DFT results

WC run on L10 CuPd in P4/mmm (remark: doubtful: it includes the strain energy of another functional's geometry) finished: mixing energy relative to Pd and Cu in the Fm-3m structure = -111.3 meV per atom
LAK run on L12 CuPd3 (remark: doubtful: it includes the strain energy of another functional's geometry) finished: mixing energy relative to Pd and Cu in the Fm-3m structure = -83.37 meV per atom
PBE run on L12 Cu3Pd (remark: doubtful: it includes the strain energy of another functional's geometry) finished: mixing energy relative to Pd and Cu in the Fm-3m structure = -100.8 meV per atom